Q: What does GW (G0W0 from PBE) give for LiTaO<sub>3</sub> in Cmcm?
A: The calculated band gap is 5.7 eV.
In experiments on LiTaO3 (R3c), the band gap is 4.6 eV.

Q: What does optPBE-vdW give for NiAlCl<sub>6</sub> in C2/m (+1.5% (100) biaxial strain)?
A: The calculated band gap is 0.0 eV.

Task: estimate the DFT-HSE06 result for EuLiTeF in P4/nmm.
Answer: calculated band gap 2.6 eV

Q: What does WC give for Cd5PbS3Se3 in P3m1?
A: The calculated band gap is 0.8 eV.

Task: estimate the optB88-vdW result for ordered GeZnS1.5Te0.5 in Cm (at the lattice parameters of Ge2Sn2S3Te).
Answer: calculated band gap 0.8 eV

Task: estimate the AM05 result for Cd4ZnS5 in I-4m2.
Answer: calculated band gap 1.2 eV

Task: estimate the DD-r2SCANH result for CaCdC2O6 in R-3.
Answer: calculated band gap 7.7 eV

Task: estimate the DFT-HSE06 result for BaBiSe2F in P4/nmm (+0.5% uniaxial strain along [110]).
Answer: calculated band gap 1.1 eV

Task: estimate the PBE0 result for Ca2MgMoO6 in C2/m.
Answer: calculated band gap 4.5 eV

Q: What does PBE0 give for In<sub>2</sub>GaAl<sub>2</sub>BAs<sub>6</sub> in P1 (Cm site ordering, fraction of unlike pairs = 30%)?
A: The calculated band gap is 1.3 eV.

Task: estimate the LAK result for RuRh in Pmma.
Answer: calculated band gap 0.0 eV

Task: estimate the DFT-HSE06 result for ZrV<sub>3</sub>N<sub>4</sub> in Cmmm (remark: doubtful).
Answer: calculated band gap 0.0 eV